r²SCAN+rVV10 predicts that the reaction Ru(tmm)(CO)3 → Ru(tmm)(CO)2* + CO (Ru(tmm)(CO)3 = tricarbonyl(trimethylenemethane)ruthenium) at a full inhibitor layer of acetic acid (bound by AcOH + OH* → C2H3O2* + H2O; 6.7 per nm²), less one molecule per cell, on amorphous HfO2 film surface with an areal OH density of 6.7/nm² (1.19 nm² cell) (remark: not checked against measurements; a surface atom is drawn up, over an unknown barrier; from a constrained structure, not a true saddle; one patch of a glass that a learned potential made) has an ETS relative to the separated reactants of 4.29 eV, a transition-state energy relative to the adsorbed state of 4.81 eV and a ΔE‡ shift of the TS level by the inhibitor (inhibited − uninhibited, best site on each) of 3.58 eV.
rev-vdW-DF2//r²SCAN+rVV10 gives the reaction HfCl4 → HfCl3* + Cl* at a full inhibitor layer of CF3COOH (bound by CF3COOH → C2O2F3* + ½ H2; 6.1 per nm²), less one molecule per cell, on bare copper(111) (1.48 nm² cell) (remark: not checked against measurements; the inhibitors move aside, over an unknown barrier; the top may be a constrained point on the way into the layer) an ETS relative to the separated reactants of 0.05 eV and a ΔE‡ shift of the TS level by the inhibitor (inhibited − uninhibited, best site on each) of 0.69 eV.
r²SCAN+rVV10 predicts that the reaction [CHO2]* + Mo(CO)6 → [CHO2]Mo(CO)5* + CO at a full inhibitor layer of HCOOH (bound by HCOOH + OH* → CHO2* + H2O; 4.1 per nm²), less one molecule per cell, on amorphous SiO2 film surface with an areal OH density of 4.1/nm² (1.45 nm² cell) (remark: not checked against measurements; from a constrained structure, not a true saddle; one patch of a glass that a learned potential made; the slab has a lower form) has an ETS relative to the separated reactants of 0.66 eV and a transition-state energy relative to the adsorbed state of 1.55 eV.
rev-vdW-DF2 on r²SCAN+rVV10 geometries predicts that the reaction Si-N + HBr → Si-Br + H-N of one molecule with one Si-N bond in amorphous SiCN:H with a hydrogen content of 39 at.% (simulation cell Si36N22C28H54) (mean over 3 typical bonds) (remark: barely checked against measurements; the glass is a bond-switching model; probably about 0.2 eV too low, to judge by coupled cluster on molecules; many such bonds gave no path) has an energy of the transition state with respect to the separated reactants (free molecule and glass) of 0.44 eV.
r²SCAN+rVV10 gives the reaction O-H* + WF6 → O-WF5* + HF on amorphous Al2O3 film surface with an areal OH density of 7.2/nm² (1.11 nm² cell) (remark: this method missed its lab check on barriers; a higher saddle may lie on the way; one patch of a glass that a learned potential made; other bonds change too; the slab has a lower form) an ETS relative to the separated reactants of -0.72 eV.
r²SCAN+rVV10 gives the reaction MoOF4 → MoF4* + O* at a full inhibitor layer of bis(dimethylamino)dimethylsilane (bound by SiMe2(NMe2)2 → SiC4H12N* + C2H6N*; 1.3 per nm²) on bare tungsten(110) (1.48 nm² cell) (remark: not checked against measurements; from a constrained structure, not a true saddle; the top may be a constrained point on the way into the layer) an ETS relative to the separated reactants of -1.57 eV and a ΔE‡ shift of the TS level by the inhibitor (inhibited − uninhibited, best site on each) of 2.70 eV.
ωB97M-V//r²SCAN+rVV10 predicts that the reaction N-H* + Hf(NMe2)4 → N-Hf(NMe2)3* + HNMe2 (Hf(NMe2)4 = tetrakis(dimethylamido)hafnium) at a full inhibitor layer of 2,2,6,6-tetramethyl-3,5-heptanedione (enol) (bound by Hthd + NH2* → C11H19O2* + NH3; 1.7 per nm²), less one molecule per cell, on amorphous Si3N4 surface with 4.3 NH2 nm⁻² and 4.3 NH nm⁻² (1.16 nm² cell) (remark: not checked against measurements; its edge-sharing tetrahedra may be unusually reactive; one patch of a glass that a learned potential made; the reference layer relaxed to a lower form; the slab has a lower form) has an ETS relative to the separated reactants of -0.14 eV, a transition-state energy relative to the adsorbed state of 1.04 eV, a ΔE‡ shift of the TS level by the inhibitor (inhibited − uninhibited, best site on each) of 0.85 eV, an adsorbed-product state energy with respect to the isolated reactants of -1.19 eV and a ΔE_rxn (separated reactants → separated products) of -0.58 eV.
optB88-vdW//r²SCAN+rVV10 predicts that the reaction MoCp2H2 → MoH(C5H5)2* + H* (MoCp2H2 = bis(cyclopentadienyl)dihydridomolybdenum) at a full inhibitor layer of bis(dimethylamino)dimethylsilane (bound by SiMe2(NMe2)2 → SiC6H17N2* + ½ H2; 2.0 per nm²), less one molecule per cell, on bare molybdenum(110) (1.54 nm² cell) (remark: not checked against measurements) has an ETS relative to the separated reactants of -1.73 eV, a transition-state energy relative to the adsorbed state of 0.31 eV, a ΔE‡ shift of the TS level by the inhibitor (inhibited − uninhibited, best site on each) of 1.02 eV and an adsorbed-product state energy with respect to the isolated reactants of -2.45 eV.
r²SCAN+rVV10 predicts that the reaction O-H* + HfCl4 → O-HfCl3* + HCl at a full inhibitor layer of aniline (bound by aniline + OH* → C6H6N* + H2O; 4.2 per nm²) on Cu2O(100) with 5.6 bridging OH per nm² (a model of copper's native oxide) (1.43 nm² cell) (remark: not checked against measurements) has an ETS relative to the separated reactants of 1.31 eV, a transition-state energy relative to the adsorbed state of 1.82 eV, a ΔE‡ shift of the TS level by the inhibitor (inhibited − uninhibited, best site on each) of 2.24 eV, an adsorbed-product state energy with respect to the isolated reactants of 1.16 eV and a ΔE_rxn (separated reactants → separated products) of 0.87 eV.
r²SCAN+rVV10 predicts that the reaction [C6H17N2Si]* + HfCpCl3 → Cl* + [C6H17N2Si]Hf(C5H5)Cl2* (HfCpCl3 = trichloro(cyclopentadienyl)hafnium) at a full inhibitor layer of bis(dimethylamino)dimethylsilane (bound by SiMe2(NMe2)2 → SiC6H17N2* + ½ H2; 1.9 per nm²) on bare ruthenium(0001) (1.57 nm² cell) (remark: not checked against measurements; from a constrained structure, not a true saddle) has an ETS relative to the separated reactants of 0.60 eV and a transition-state energy relative to the adsorbed state of 1.20 eV.
HSE06-D3(BJ)//r²SCAN+rVV10 gives the reaction O-[C3H9Si]* + Hf(NMe2)4 → O-Hf(NMe2)3* + [C3H9Si]NMe2 (Hf(NMe2)4 = tetrakis(dimethylamido)hafnium) at a full inhibitor layer of (dimethylamino)trimethylsilane (bound by SiMe3(NMe2) + H* → SiC3H9* + C2H7N; 2.7 per nm²) on amorphous WO3 with 4.1 × 10¹⁴ OH/cm² (model of W native oxide) (1.46 nm² cell) (remark: not checked against measurements; a lower path may exist; a surface atom is drawn up, over an unknown barrier; an unconfirmed saddle; one patch of a glass that a learned potential made) an ETS relative to the separated reactants of 1.31 eV and a transition-state energy relative to the adsorbed state of 2.06 eV.
rev-vdW-DF2//r²SCAN+rVV10 predicts that the reaction MoOCl4 → MoCl4* + O* on disordered RuO2/Ru(0001) with 3.8 OH nm⁻², a stand-in for ruthenium's native oxide (1.57 nm² cell) (remark: r2SCAN+rVV10 missed its lab check on barriers; its electronic state is in doubt; one patch of a glass that a learned potential made; the reference surface relaxed to a lower form; the surface rearranged as it relaxed) has an ETS relative to the separated reactants of -1.01 eV.
HSE06-D3(BJ)//r²SCAN+rVV10 predicts that the reaction O-H* + MoOF4 → O-MoOF3* + HF on amorphous Ta2O5 film surface with an areal OH density of 4.7/nm² (1.27 nm² cell) (remark: r2SCAN+rVV10 missed its lab check on barriers; a lower path may exist; a proton moves first, over the path's highest saddle; one patch of a glass that a learned potential made; the slab has a lower form) has a transition-state energy (relative to the separated reactants, after a proton's move) of -1.36 eV and a transition-state energy of a proton's move on adsorption (relative to the separated reactants) of -1.24 eV.
rev-vdW-DF2//r²SCAN+rVV10 gives the reaction Hf(NMe2)4 → Hf(NMe2)3* + NMe2* (Hf(NMe2)4 = tetrakis(dimethylamido)hafnium) at a full inhibitor layer of ethanol (bound by EtOH → C2H5O* + ½ H2; 5.4 per nm²), less one molecule per cell, on bare Co(0001) (1.47 nm² cell) (remark: not checked against measurements; an unconfirmed saddle; the reference layer relaxed to a lower form) an ETS relative to the separated reactants of 1.74 eV and a transition-state energy relative to the adsorbed state of 2.29 eV.
rev-vdW-DF2 on r²SCAN+rVV10 geometries gives the reaction Si-C + H2O → Si-OH + H-C of one molecule with one Si-C bond in hydrogenated amorphous silicon carbide (SiC:H) with 42% H (modelled as Si40C44H60) (at one 1.88 Å bond picked as typical, with the attacked Si bonded to 4 C, and the leaving C to 2 H and 2 Si at angles of 107°, 108° and 111° to the bond) (remark: barely checked against measurements; the glass is a bond-switching model; probably about 0.2 eV too low, to judge by coupled cluster on molecules) an energy of the transition state with respect to the separated reactants (free molecule and glass) of 2.47 eV and a barrier to reaction from the molecule's energetically most favourable state beside the bond of 2.85 eV.
optB88-vdW//r²SCAN+rVV10 gives the reaction TiCl4 → TiCl3* + Cl* at a full inhibitor layer of acetylacetone (enol) (bound by Hacac → C5H7O2* + ½ H2; 3.4 per nm²), less one molecule per cell, on bare TiN(100) (1.78 nm² cell) (remark: not checked against measurements; from a constrained structure, not a true saddle; the top may be a constrained point on the way into the layer) an ETS relative to the separated reactants of -0.84 eV and a ΔE‡ shift of the TS level by the inhibitor (inhibited − uninhibited, best site on each) of 1.97 eV.
HSE06-D3(BJ)//r²SCAN+rVV10 predicts that the reaction O-H* + Ru(EtCp)2 → O-Ru(EtCp)* + EtCpH (Ru(EtCp)2 = bis(ethylcyclopentadienyl)ruthenium) on amorphous MoO3 with an OH density of 4.1 nm⁻², as a model of native Mo oxide (1.46 nm² cell) (remark: r2SCAN+rVV10 missed its lab check on barriers; one patch of a glass that a learned potential made) has an ETS relative to the separated reactants of -0.15 eV.
r²SCAN on r²SCAN+rVV10 geometries predicts that the reaction Si-N + NH3 → Si-NH2 + H-N of one molecule with one Si-N bond in a-SiN:H ([H] = 20 at.%, cell composition Si44N62H26) (at one 1.78 Å bond picked for a low transition state, with the attacked Si bonded to 1 H and 3 N, and the leaving N to 3 Si at angles of 107° and 120° to the bond) (remark: barely checked against measurements; the glass is a bond-switching model; probably about 0.2 eV too low, to judge by coupled cluster on molecules) has an energy of the transition state with respect to the separated reactants (free molecule and glass) of 0.71 eV and a barrier to reaction from the molecule's energetically most favourable state beside the bond of 0.12 eV.
rev-vdW-DF2 on r²SCAN+rVV10 geometries gives the reaction Si-H + H2O → Si-OH + H2 of one molecule with one Si-H bond in silicon-rich amorphous SiN:H containing 13 at.% hydrogen (modeled as Si52N56H16) (at one 1.49 Å bond picked for a low transition state and for a low product, with the attacked Si bonded to 2 H and 2 N, and the leaving H to 1 Si) (remark: barely checked against measurements; the glass is a bond-switching model; probably about 0.2 eV too low, to judge by coupled cluster on molecules) an energy of the transition state with respect to the separated reactants (free molecule and glass) of 0.92 eV and a barrier to reaction from the molecule's energetically most favourable state beside the bond of 1.34 eV.
PBE0-D3(BJ) on r²SCAN+rVV10 geometries gives the reaction Si-O + NH3 → Si-NH2 + H-O of one molecule with one Si-O bond in Si27C18O45H54 supercell representing low-k OSG (SiCOH) with 2 terminal methyls per 3 Si (at one 1.63 Å bond picked for a low transition state, with the attacked Si bonded to 4 O, and the leaving O to 2 Si at an angle of 126° to the bond) (remark: barely checked against measurements; the glass is a bond-switching model; probably about 0.2 eV too low, to judge by coupled cluster on molecules) an energy of the transition state with respect to the separated reactants (free molecule and glass) of 0.98 eV and a barrier to reaction from the molecule's energetically most favourable state beside the bond of 1.36 eV.
HSE06-D3(BJ)//r²SCAN+rVV10 predicts that the reaction MoCl5 → MoCl4* + Cl* at a full inhibitor layer of (dimethylamino)trimethylsilane (bound by SiMe3(NMe2) + H* → SiC3H9* + C2H7N; 3.4 per nm²) on amorphous TiO2 with 4.1 OH per nm² (1.46 nm² cell) (remark: not checked against measurements; from a constrained structure, not a true saddle; one patch of a glass that a learned potential made; the top may be a constrained point on the way into the layer) has an ETS relative to the separated reactants of -0.12 eV and a ΔE‡ shift of the TS level by the inhibitor (inhibited − uninhibited, best site on each) of 1.45 eV.
rev-vdW-DF2 on r²SCAN+rVV10 geometries predicts that the reaction Si-C + H2O → Si-OH + H-C of one molecule with one Si-C bond in SiOCN glass (H atomic fraction 11%, model stoichiometry Si40O40N18C10H14) (at one 1.88 Å bond picked as typical, with the attacked Si bonded to 2 O, 1 N and 1 C, and the leaving C to 2 H and 2 Si at angles of 106°, 106° and 129° to the bond) (remark: barely checked against measurements; the glass is a bond-switching model; probably about 0.2 eV too low, to judge by coupled cluster on molecules) has an energy of the transition state with respect to the separated reactants (free molecule and glass) of 1.72 eV and a barrier to reaction from the molecule's energetically most favourable state beside the bond of 2.05 eV.
rev-vdW-DF2//r²SCAN+rVV10 predicts that the reaction Hf(NMe2)4 → C8H23HfN4* + H* (by C-H scission; Hf(NMe2)4 = tetrakis(dimethylamido)hafnium) at a full inhibitor layer of 3-hexyne (bound by hexyne → C6H9* + ½ H2; 3.0 per nm²) on bare Pt(111) (1.67 nm² cell) (remark: not checked against measurements) has an ETS relative to the separated reactants of 0.83 eV, a transition-state energy relative to the adsorbed state of 1.48 eV and a ΔE‡ shift of the TS level by the inhibitor (inhibited − uninhibited, best site on each) of 3.59 eV.
rev-vdW-DF2//r²SCAN+rVV10 gives the etch step (*Si)SiBr3 + Br(g) → *Si• + SiBr4(g) (Br• breaking the last Si-Si back bond) on Si(111), with one H on each top Si atom (1.15 nm² cell) (remark: r2SCAN+rVV10 missed its lab check on barriers; a barrierless path may exist; its electronic state is in doubt; semilocal DFT tends to lower or remove radicals' barriers; without the halogen atom's spin-orbit coupling) a transition state energy with respect to the separated reactants of -0.13 eV.
PBE0-D3(BJ) on r²SCAN+rVV10 geometries predicts that the reaction Si-OH + HF → Si-F + H2O of one molecule with one Si-OH bond in a-SiO2 with OH:Si = 1:6 (Si36O75H6 cell) (at one 1.6 Å bond picked for a low product, with the attacked Si bonded to 4 O, and the leaving O to 1 H and 1 Si at an angle of 118° to the bond) (remark: barely checked against measurements; the glass is a bond-switching model; probably about 0.2 eV too low, to judge by coupled cluster on molecules; the highest of 2 saddles) has an energy of the transition state with respect to the separated reactants (free molecule and glass) of 0.91 eV and a barrier to reaction from the molecule's energetically most favourable state beside the bond of 1.15 eV.
r²SCAN+rVV10 predicts that the reaction B-N + H2 → B-H + H-N of one molecule with one B-N bond in sp²-bonded amorphous phase of BN (at one 1.45 Å bond picked as typical, with the attacked B bonded to 3 N, and the leaving N to 3 B at angles of 116° and 130° to the bond) (remark: barely checked against measurements; the glass is a bond-switching model; probably about 0.2 eV too low, to judge by coupled cluster on molecules; the attacked bond doesn't fully break) has an energy of the transition state with respect to the separated reactants (free molecule and glass) of 1.94 eV and a barrier to reaction from the molecule's energetically most favourable state beside the bond of 0.67 eV.
PBE0-D3(BJ) on r²SCAN+rVV10 geometries predicts that the reaction Si-F + HF → Si-F + HF of one molecule with one Si-F bond in amorphous fluorinated silicon oxide (SiOF) with 7 at.% fluorine (simulation cell Si36F8O68) (at one 1.58 Å bond picked as typical, with the attacked Si bonded to F at 1.58, O at 1.60, O at 1.61 and O at 1.61 Å, and the leaving F to 1 Si) (remark: barely checked against measurements; the glass is a bond-switching model; probably about 0.2 eV too low, to judge by coupled cluster on molecules) has an energy of the transition state with respect to the separated reactants (free molecule and glass) of 1.29 eV and a barrier to reaction from the molecule's energetically most favourable state beside the bond of 1.61 eV.
PBE0-D3(BJ) on r²SCAN+rVV10 geometries gives the reaction Si-O + H2 → Si-H + H-O of one molecule with one Si-O bond in methylated silica glass (SiCOH) with three Si atoms per methyl group (simulation cell Si30C10O55H30) (at one 1.63 Å bond picked for a low transition state, with the attacked Si bonded to 4 O, and the leaving O to 2 Si at an angle of 126° to the bond) (remark: barely checked against measurements; the glass is a bond-switching model; probably about 0.2 eV too low, to judge by coupled cluster on molecules) an energy of the transition state with respect to the separated reactants (free molecule and glass) of 2.10 eV and a barrier to reaction from the molecule's energetically most favourable state beside the bond of 2.23 eV.
PBE0-D3(BJ) on r²SCAN+rVV10 geometries predicts that the reaction Si-CH3 + H2O → Si-OH + CH4 of one molecule with one Si-CH3 bond in organosilicate glass (SiCOH) with CH3/Si = 1 (Si22C22O33H66 model) (at one 1.84 Å bond picked as typical, with the attacked Si bonded to 3 O and 1 C, and the leaving C to 3 H and 1 Si at angles of 109°, 112° and 112° to the bond) (remark: barely checked against measurements; the glass is a bond-switching model; probably about 0.2 eV too low, to judge by coupled cluster on molecules) has an energy of the transition state with respect to the separated reactants (free molecule and glass) of 1.90 eV and a barrier to reaction from the molecule's energetically most favourable state beside the bond of 2.12 eV.
rev-vdW-DF2//r²SCAN+rVV10 gives the reaction PH3(g) → PH2* + H* (dissociative adsorption) at the two atoms of one dimer (bare Si and bare Si) on clean Si(001)-(2×1) surface with a nearby P atom in the nearest equivalent top site without a bond to the reaction site (2.36 nm² cell) (remark: r2SCAN+rVV10 missed its lab check on barriers) an ETS relative to separated reactants of -0.42 eV and a reverse activation energy of 1.77 eV.